Simulation summary

alpha-LiAlGeO4
functional: r²SCAN
formation energy from the elements: -2.51 eV/atom

Rb2NiMnCl6 (P4/mmm, #123)
functional: r2SCANh
formation energy from the elements: -1.83 eV/atom

Ru2VSi (Fm-3m)
functional: r²SCAN
ρ: 9.10 g/cm³
E_coh: 6.13 eV/atom
electronic density of states at the Fermi level N(EF): 0.51 per eV per atom

CaPd3P2 (P-3m1, #164)
functional: r²SCAN
formation energy from the elements: -0.71 eV/atom